Calculated properties

[DD-PBE0 on HSE06 geometries] diamond cubic silicon (Fd-3m), Zn-vacancy complex (ZnSi–VSi), charge -1, spin 1/2, about Cs symmetry, nucleus: Si with 3 Si at 2.36 to 2.39 Å and 1 Zn at 2.78 Å, with the most spin (remark: the isotropic part lacks core polarization): isotropic ²⁹Si hyperfine coupling a = -239 MHz, axial ²⁹Si hyperfine coupling b (A∥ = a + 2b) = -19.9 MHz
[PBEsol on HSE06 geometries] zinc blende silicon carbide, Si interstitial (Si_i), 3C polytype, charge +1, spin 1/2, about Cs symmetry, nucleus: Si with 3 C at 1.75 to 1.95 Å and 4 Si at 2.14 to 2.48 Å, part of the defect and with the most spin (remark: this charge is never the stable one; the state is in doubt; the isotropic part lacks core polarization): isotropic ²⁹Si hyperfine coupling a = -441 MHz, axial ²⁹Si hyperfine coupling b (A∥ = a + 2b) = -38.9 MHz
[PBEsol on HSE06 geometries] β-silicon nitride (P6_3/m), Si vacancy (VSi), charge -3, spin 1/2, about Cs symmetry, nucleus: Si with 4 N at 1.65 to 1.78 Å, part of the defect, 1.65 Å from the atom with the most spin (remark: the isotropic part lacks core polarization): isotropic ²⁹Si hyperfine coupling a = 22.1 MHz, axial ²⁹Si hyperfine coupling b (A∥ = a + 2b) = -1.94 MHz